Computed values

crystal	symmetry	case	theory	remark	result
gaseous HfMe2	-	name: dimethylhafnium	ωB97M-V//ωB97X-D3(BJ)	not checked against measurements; the spin-orbit correction may lower a closed shell slightly too much	vertical ionisation energy (VIE) 6.67 eV; adiabatic ionization energy (AIE) 6.45 eV; vertical electron affinity EA_v 0.25 eV; adiabatic electron affinity (EA_a) 0.32 eV
1T-HfS2	P-3m1	interstitial B, in the growth that favours it most, with chemical potentials relative to the elements of -0.16 eV for B	r2SCAN+rVV10 with HSE06 band edges + a hydrogenic model with r2SCAN's band mass	a lower state may be missing; not checked against measurements	defect formation energy at the valence band maximum (q = +2) 0.18 eV; defect formation energy at the valence band maximum (q = +1) 1.94 eV; defect formation energy at the valence band maximum (q = 0) 3.77 eV
rutile TiO2 with 1 Si for Ti in 8 formula units	-	(101) film clamped to the lattice of MoO2, space group P1	r2SCAN+rVV10	not checked against measurements	E(strained) − E(stress-free) 120.5 meV per formula unit; mean in-plane stress (positive for tension) 10.0 GPa; εin-plane imposed through the basal lattice constant (tensile strain positive) 6.80 %; in-plane misfit strain from the c lattice constant (tensile positive) -4.81 %
conversion of aqueous [Zr(OH)2(H2O)6]²⁺ to [Zr(OH)3(H2O)3]⁺ and H⁺ accompanied by loss of 2 H2O molecules	-	-	ωB97M-V/C-PCM//B3LYP-D4 with no outer waters and a literature proton hydration energy	the same calculation in ωB97M-V/SMD missed its lab check	−log₁₀ Ka (T = 25 °C) -7.9
InGaZnO4	P2/m	Pt on Ga's site, Ga and Zn ordered in rows, charge +2, spin 1/2, about C1 symmetry, nucleus: O with 1 Pt at 1.91 Å, 1 Ga at 1.93 Å and 1 Zn at 2.11 Å, 1.91 Å from the atom with the most spin	DFT-HSE06	-	¹⁷O isotropic hyperfine coupling constant -33.0 MHz; ¹⁷O dipolar hyperfine coupling T (A∥ = a_iso + 2T) -22.7 MHz; ¹⁷O CQ 9.94 MHz; η_EFG 0.51; integrated spin magnetization in the atom's Voronoi volume 0.128 electrons; s contribution to the site's PAW-sphere spin magnetisation 0.004 electrons
SiBr4 precursor or gas species adsorbed on hydroxylated anatase TiO2(001), terminal OH site density 4.7/nm²	-	coverage 0.78 × 10¹⁴ cm⁻², molecular state	r2SCAN+rVV10	not checked against measurements; the real surface's reconstruction is left out	energy of adsorption, negative when adsorption is favorable -0.65 eV
gaseous NI⁻	-	quartet, in loosely held pieces, anion of: nitrogen monoiodide	ωB97M-V//ωB97X-D3(BJ)	-	doublet–quartet electronic energy gap (ED − EQ) 0.35 eV
free-standing Hf0.5Zr0.5O2 slab (parent phase: tetragonal P42/nmc, orientation: (112), cation layers: 7)	-	hkl relative to a 3.6 Å × 3.6 Å × 5.2 Å cell, alternating Hf and Zr cation planes, unpassivated	r2SCAN+rVV10	not checked against measurements	energy of the parent bulk crystal relative to the bulk monoclinic (P21/c) phase 94.9 meV per cation
Al(CH3)ClI adsorbed on θ-CuAl2(001) with Al termination	-	-	detailed balance with unit sticking on r2SCAN+rVV10//rev-vdW-DF2	the same calculation in rev-vdW-DF2 missed its lab check on binding energies	log10 k_des (s⁻¹) at 200 °C -0.8; log10 k_des (s⁻¹) at 300 °C 2.3; log10 k_des (s⁻¹) at 400 °C 4.5
TiCl4 adsorbed on bare Ir(111)	-	coverage 0.98 per nm², intact	r2SCAN+rVV10	-	energy cost of deforming the surface to its adsorbed geometry 0.27 eV; molecular deformation energy on adsorption 3.01 eV; interaction term of the adsorption energy, with adsorbate and surface in their deformed geometries -5.64 eV; Ec^nl contribution to E_ads -0.80 eV; change in zero-point energy upon adsorption 0.02 eV; highest harmonic ν̃ of the adsorbate 436 cm-1
H-Ge(100) surface (2×1, 1 H on each dimer atom)	-	etch step (*Ge)2GeF2 + F2(g) → (*Ge)GeF3 + *GeF (F2 breaking the Ge-Ge back bond; once the site has reacted with 1 HF), cell area 1.28 nm²	HSE06-D3(BJ)//r2SCAN+rVV10	its k-points omit Γ, so the gap may be too wide	calculated pre-reaction bandgap of the thin slab with surface states 1.83 eV; E_HOMO − E_vac of the slab before reaction -5.45 eV; vacuum-referenced lowest unoccupied eigenvalue of the slab prior to the step -3.62 eV; calculated thin-slab band gap including surface states after the reaction step and removal of any gaseous product 1.88 eV; vacuum-aligned highest occupied level of the product slab, free of gaseous products -5.78 eV; vacuum-referenced energy of the slab's lowest unoccupied state after reaction and desorption of any volatile product -3.89 eV
(Mg, Sb) co-doped anatase TiO2 (1 Mg_Ti + 2 Sb_Ti in 8 f.u.)	-	most stable arrangement identified, P2 cell fully relaxed at 0 GPa	r2SCAN+rVV10	not checked against measurements	calculated band gap Eg 2.77 eV
tetragonal BaTiO3	P4mm	interstitial Ni	DFT-HSE06	the perfect host is probably unstable at 0 K	Ni–O nearest-neighbour bond length for charge +3 1.77 Å; Ni–O nearest-neighbour bond length for charge +2 1.86 Å; Ni–O nearest-neighbour bond length for charge +1 2.01 Å
CH2CH/Cu(111)	-	-	rev-vdW-DF2	this method missed its lab check	reaction energy of formation from gaseous CH4 and gaseous H2 2.80 eV
gaseous SiH2Br2⁻	-	doublet, anion of: dibromosilane	ωB97X-D3(BJ)	-	center–ligand internuclear distance R(Si–H) 1.489 Å; center–ligand internuclear distance R(Si–Br) 2.469 Å; bromine–silicon–bromine angle 162 degrees; bond angle ∠(Br–Si–H) 95 degrees; hydrogen–silicon–hydrogen angle 108 degrees
a-SiO2 in the dried state (surface concentration of free OH: 1.4/nm²) with Si sites that are strained and exposed	-	full inhibitor layer of (dimethylamino)trimethylsilane (bound by SiMe3(NMe2) → SiC3H9* + C2H6N*, opening a bond of the surface), 1.45 nm² periodic slab, molecular surface concentration 0.7 nm⁻²	r2SCAN+rVV10	one more molecule would fit; one patch of a glass that a learned potential made; the slab has a lower form	highest occupied level of the slab relative to vacuum -5.61 eV; vacuum-referenced conduction band minimum (CBM) of the slab -1.42 eV
N occupying a lattice site of Si with additional H near the interface between a film of Al2O3 and its Si(001) substrate	-	at a depth of 3.5 Å in Si, measured from interface 1 between its upper (001) face and Al2O3	HISS	one site in one model; one charge is only metastable; the same calculation in HSE06 missed its lab check	ε(-1/-2) − E_VBM, Si 1.45 eV
clean Si(100)-p(2×2) surface with asymmetric dimers	-	Si atom (bonded to H and 3 C) of intact adsorbed SiHMe3, θ = 0.85 nm⁻²	r2SCAN ΔSCF on r2SCAN+rVV10 geometries	its lab check passed, but had no case like this; less sure, as electrons probably drifted into a level that the hole pulls down	Si 2p3/2 binding energy (referenced to the vacuum level of the adsorbate-free surface, calibrated to one measured line) 105.98 eV; EB(Si 2p3/2) − EB(substrate Si 2p3/2) 1.74 eV; ΔBE_final(Si 2p3/2) vs. substrate peak 1.06 eV
Σ3 (111)[1-10] symmetric tilt grain boundary in CsCl-type IrAl	-	pulled along its normal at 0 K with the lateral lattice held, 32-site bicrystal 4.2 Å across at its narrowest with boundaries 14 Å apart, 450 eV cutoff, strain counted from the clean bicrystal's length	DFT-r2SCAN	-	distance between the Al-Ir neighbours that the load stretches most (at 0% strain) 2.97 Å; largest void radius r_void to the nearest atomic center at ε = 0% 2.1 Å
amorphous In-Ga-Zn oxide (In:Ga:Zn = 1:3:2)	-	Ga atom (neighbours O at 1.89, 1.90 and 1.91 Å; nearest metal Zn at 2.99 Å; 1.64 Å from the defect) with the most spin in its sphere at an O vacancy (charge +1; the missing O was bonded to 1 In, 1 Ga and 2 Zn; nearest metals Ga at 1.6 Å, Zn at 1.9 Å, Zn at 2.3 Å, In at 2.7 Å and Ga at 3.5 Å)	LAK on r2SCAN geometries	not checked against measurements; a learned potential made the glass; the isotropic part lacks core polarization; this form is never the stable one in HSE06	a_iso for ⁶⁹Ga 2860 MHz; principal value of A(⁶⁹Ga) with the smallest magnitude 2779 MHz; ⁶⁹Ga hyperfine coupling Ayy (intermediate-magnitude principal value) 2782 MHz; largest-magnitude principal component of the gallium-69 hyperfine interaction 3018 MHz
hexagonal lanthana	P-3m1, No. 164	fluorine at the oxygen position, charge 0, spin 1/2, on the O site with 6 La at a mean 2.73 Å, about C3v symmetry, nucleus: La with 7 O at 2.37 to 2.86 Å, with the most spin, mean of 3 alike	DFT-HSE06	hardly checked against measurements for such a metal; this charge is never the stable one; the defect's images may have set the spin's place; the orbital term is left out, and may be large; the isotropic part lacks core polarization	isotropic part of the ¹³⁹La hyperfine tensor -4.95 MHz; lanthanum-139 axial hyperfine parameter b (with A∥ = a + 2b) 5.37 MHz
MoBr4* + BH2* → MoBr3* + BH2Br* on Mo(110)	-	-	harmonic transition-state theory on RPBE//rev-vdW-DF2	only an estimate, as no saddle converged; a reactant or product has no intact minimum; further bonds break past the saddle	log10(kf/s⁻¹) at 200 °C, per site at unit coverages 4.6; log10(kf/s⁻¹) at 300 °C, per site at unit coverages 5.9; log10(kf/s⁻¹) at 400 °C, per site at unit coverages 6.7
near-interface Ga dangling bond backed by three N, SiO2 on the polar faces of GaN	-	0.7 Å into the GaN from interface 1, the Ga face, (0001), of GaN against SiO2, total charge 0, reaction: among the atoms of Ga• + HF, a step that breaks Ga-O, Ga-F, Ga-O and O-H and forms Ga-F and H-H	DFT-r2SCAN	one path at one site in one model; a more direct path may be much lower; may include a change elsewhere in the stack; more than one step, with one saddle converged; not checked against measurements	backward barrier 0.87 eV
gas-phase dipolar dissociation e⁻ + FeH(CO) → FeH⁻ + CO⁺ + e⁻	-	-	B2GP-PLYP-D3(BJ)//ωB97X-D3(BJ)	not checked against measurements; spin-contaminated	thermochemical onset at 0 K 15.11 eV